First-principles data

With HSE06, we obtain for Si on C's site near the interface of SiO2 on 4H-SiC(11-20) (6.8 Å into the 4H-SiC from interface 2, at a site bonded to 4 Si) (remark: one site in one model; one charge is only metastable; this method missed its lab check) a +2/+1 CTL referenced to the 4H-SiC VBM of -0.18 eV, a +2/+1 defect level measured down from the conduction-band bottom of 4H-SiC of 3.31 eV, a +2/+1 trap level above the valence band edge of amorphous SiO<sub>2</sub> of 1.96 eV and an E<sub>c</sub> − E(+2/+1), amorphous SiO<sub>2</sub> of 5.52 eV.